PBE+D3(BJ) gives stannite Cu2ZnGeSe4 (+1.5% biaxial strain in the (001) plane) an energy relative to the unstrained cell of 2.168 meV/atom and a mean in-plane stress, positive in tension of 1.003 GPa.
PBE+U predicts that Rb4Fe3ZnF12 in R-3m has an energy of formation of -2.77 eV per atom.
GGA-PBEsol predicts that SnSi2C3 in P6_3mc has an energy of formation of 0.22 eV per atom.
r²SCAN gives L12 Pt3In in Pm-3m (+1.6% biaxial strain in the (111) plane) (remark: doubtful: it includes the strain energy of another functional's geometry) an energy relative to the unstrained cell of 1.192 meV/atom.
r²SCAN gives AuCuSb in Pmm2 a density of states within about 0.2 eV of the Fermi level of 0.340 states/eV per atom.
PBE+D3(BJ) predicts that ilmenite CdSnO3 in R-3 has a theoretical band gap of 0.84 eV. Experimentally, it has a band gap of 3.07 eV (ilmenite).
GGA-PBEsol gives SnCN2H5Br3 in Amm2 an energy of formation of -0.55 eV per atom.
PBE+U gives TiRuFe2O6 in R3 a largest spin moment on one atom of 4.046 μB.